Simulation summary

hexagonal NiCa$_6$Sb$_2$ in P$\bar{6}$2m, Pb atom occupying a Sb lattice site (Pb$_\text{Sb}$), 1 in 12 by SOGGA => DOS near E$_F$ (about ±0.4 eV) 0.626 states/eV per atom
La3MnAlS7 in P63, Lu substituting for La, 1 in 6 by r2SCAN meta-GGA (remark: not the ground state) => substitution energy E$_{sub}$ 0.98 eV
Y6Al2C in Fm-3m, (111) surface, 5.5 Å film by r2SCAN meta-GGA => DOS near E$_F$ (about ±0.2 eV) 1.235 states/eV per atom
cubic AlCuNiNb in F$\bar{4}$3m, (110) slab, 6.3 Å film by r2SCAN meta-GGA => mean NN distance 2.482 angstrom, slab thickness between the outermost nuclei 4.870 angstrom, shortest nearest-neighbor distance 2.401 angstrom
monoclinic ReTl$_2$Cl$_2$Br$_4$ in C2/m, (001) slab, 11.8 Å film by HSE06 hybrid DFT (remark: not the ground state) => computed bandgap energy 2.45 eV
tetragonal Ta$_3$HfC$_4$ in I4/mmm, neutral vacant Ta site (Va$_\text{Ta}$) (site 2 of 2), 32-atom cell by r2SCAN+SOC => DOS near E$_F$ (about ±0.4 eV) 0.234 states/eV per atom
orthorhombic Pd$_2$PtZr in Cmcm, (001) slab, 9.2 Å film by SOGGA (remark: doubtful: it includes the strain energy of another functional's geometry) => specific surface energy 1.94 J m⁻²
Mg2MnCdS2Te2 in Cm by SevenNet-0 (machine-learned potential) => mean atomic volume 28.4 A^3/atom
Ga5Al3P6As2 in Cm by HSE06 hybrid DFT => computed maximum bandgap in the neighbourhood of the Fermi energy 2.203 eV, computed energy of the lowest unoccupied state relative to the highest occupied state 2.203 eV
hexagonal NiPtY in P$\bar{6}$2m, (10$\bar{1}$0) slab, 11.7 Å film by r2SCAN meta-GGA => computed bandgap energy 0.00 eV
orthorhombic CoV$_5$ in Cmmm by DFT (PBEsol) => Debye temperature (elastic) 446.4 K
Au2Sn3 in P63/mmc, (0001) surface, 19.7 Å film by rev-vdW-DF2 (remark: doubtful) => DOS near E$_F$ (about ±0.2 eV) 0.419 states/eV per atom
orthorhombic Pb$_4$F$_7$I in Cmcm by r2SCAN+rVV10 => computed maximum bandgap in the neighbourhood of the Fermi energy 3.491 eV, computed energy of the lowest unoccupied state relative to the highest occupied state 3.491 eV
trigonal NbHf$_2$S$_3$Te$_3$ in P3m1 by DFT-LDA => DOS near E$_F$ (about ±0.4 eV) 0.434 states/eV per atom
Th3P4-type Hf$_3$N$_4$, Pd atom occupying a Hf lattice site (Pd$_\text{Hf}$), 16.7% Pd by r2SCAN0 => computed energy of the lowest unoccupied state relative to the highest occupied state 1.551 eV
cubic CuNiHfMg in F$\bar{4}$3m by DFT (PBEsol) => elastic stiffness coefficient c$_{44}$ 66.63 GPa, Poisson's ratio (Hill) 0.316, aggregate compressional wave velocity V$_P$ 4.677 km/s, speed of sound (shear waves, polycrystal) 2.426 km/s, Debye temperature (elastic) 328.4 K